Simulation summary

## W2AlN (P6_3/mmc, #194), neutral antisite tungsten on the aluminum sublattice (W_Al), 32-atom simulation cell, with respect to the elemental phases
DFT-r2SCAN results
formation energy: 1.4 eV